Simulation summary

Formula & Symmetry & Case & measured & Theory & Unit cell dimension a [Å] & D_calc [g/cm³] & Mean nearest-neighbor separation [Å] & Minimum distance from Ta to its nearest neighbors [Å] & Distance from Ta to its farthest first-shell neighbor [Å] & Volume strain εV [%] \\
\hline
rock-salt TaC & Fm3̄m & at 8 GPa & TaC (cubic, Fm-3m) at ambient pressure: a = 4.455 Å, density 14.5 g/cm³ (293 K) & DFT-PBEsol & 4.406 & 14.98 & 2.203 & 2.203 & 2.203 & -2.189 \\